Simulation summary

| formula | symmetry | system | functional | result | lab value |
|---|---|---|---|---|---|
| NbS2 | I4/mcm | - | r2SCAN | modulus of rigidity (G) 16 GPa; tensile modulus 40 GPa | - |
| Fe6WTa6(10-14) surface | R-3m | - | r2SCAN | electron work function 4.0 eV | - |
| La2TaO5(OH) | P21/c | - | HSE06 | net spin moment 0.0 μ_B/atom | - |
| Zr10Y9N20 | R-3m | - | r2SCAN | net spin moment 0.0 μ_B/atom | - |
| BiCs3O(130) surface | Cm | - | r2SCAN+rVV10 | surface energy γ 0.3 J m⁻² | - |
| SnPbP4N8 | R3m | - | r2SCAN+rVV10 | volume per atom 14 Å3/atom | - |
| Be4Zn3CdSe8 | P-42m | - | r2SCAN | E_f -0.8 eV per atom | - |
| Zr14Sc7K6O14N14 | R3 | - | r2SCAN | E_f -2.5 eV per atom | - |
| AlLiTe2 | Pna21 | - | r2SCAN+rVV10 | bulk elastic modulus 31 GPa | - |
| AlSi4C4N | Cmc21 | - | HSE06 | calculated bandgap 3.4 eV | - |
| TaTiRhMg2O8 | C2 | - | HSE06 | net spin moment 0.0 μ_B/atom | - |
| SiAsSe(100) surface | Pnna | against: water | r2SCAN+rVV10 | ionisation energy I at the semilocal level 5.70 eV; electron affinity (semilocal DFT) 3.46 eV | - |
| HfLaSb | I4/mmm | - | r2SCAN | E_f -0.8 eV per atom | - |
| In15EuTe7Se16I | P1 | - | r2SCAN+rVV10 | calculated bandgap 0.2 eV | - |
| Mn2Si | P4/nmm | - | r2SCAN | crystal density 6.38 g/cm^3; energy above the convex hull of competing phases 228 meV atom⁻¹; E_coh 3.83 eV per atom; total density of states (TDOS) at EF 0.37 per eV per atom | Mn2Si (phase not stated): density = 6.2 g/cm³ (288 K) |
| H2BPO5 | P1 | - | r2SCAN+D4 | E_f -2.0 eV per atom | - |
| Be4Pd3Ni | P4/mmm | compare: mixture | LDA against the same mixture relaxed again | LDA energy relative to the mixture of competing phases 11 meV atom⁻¹ | - |
| W4C3O2 | R-3m | - | r2SCAN | E_f -0.8 eV per atom | - |
| SnCa4S5 | C2/m | - | r2SCAN | crystal density 3.09 g/cm^3; energy above the convex hull of competing phases 39 meV atom⁻¹; E_coh 4.66 eV per atom | - |
| TiDy10Si9O34 | Cm | - | r2SCAN | volume per atom 13 Å3/atom | - |
| Ag7Po6 | Pmm2 | - | r2SCAN | modulus of rigidity (G) 9 GPa; tensile modulus 25 GPa | - |
| TiHfSr2O6 | P21/c | V(O)×, under oxygen-rich conditions | r2SCAN | defect formation enthalpy ΔHf 6.8 eV | - |
| Sn4Ru5Nb4 | P-43m | - | r2SCAN | net spin moment 0.0 μ_B/atom | - |
| Ni3Rh2AgGa4Bi | P4/nmm | - | r2SCAN | volume per atom 15 Å3/atom | - |